Simulation summary

| formula | system | method | remark | defect level (+1/0) above E_V of a-InGaZnO4 [eV] |
|---|---|---|---|---|
| oxygen vacancy (V_O) close to the interface between amorphous SiO2 and amorphous InGaZnO4 | 3.1 Å into the amorphous InGaZnO4 from interface 2, at a site bonded to 1 Ga + 1 In + 1 Zn | TASK | one site in one model; a metastable level in HSE06; the glass itself may hold the carrier; the same calculation in HSE06 missed its lab check | 1.55 |